Calculated properties

- copper iodide (CuI) (space group #216), stretched along [100], otherwise unconstrained: DFT (r2SCAN) distance between the Cu-I neighbours that the load stretches most (at 0% tensile strain) 2.604 Å, distance between the Cu-I neighbours that the load stretches most (at 1% tensile strain) 2.606 Å, distance between the Cu-I neighbours that the load stretches most (at 2.5% tensile strain) 2.609 Å, distance between the Cu-I neighbours that the load stretches most (at 5% tensile strain) 2.616 Å, distance between the Cu-I neighbours that the load stretches most (at 7.5% tensile strain) 2.623 Å, distance between the Cu-I neighbours that the load stretches most (at 10% tensile strain) 2.633 Å